DFT results

gas-phase reaction Al(CH3CH(CH3)O)(CH3)2 + Si(OH)(NH2)3 → Al(OSi(NH2)3)(CH3)2 + CH3CH(CH3)OH, second reactant: a molecular model of a silanol on nitride; surface modeled: silicon nitride by ωB97X-D3(BJ) → H-O distance (new bond in the second product) 0.96 Å, H-O Mayer bond order (new bond in the second product) 0.98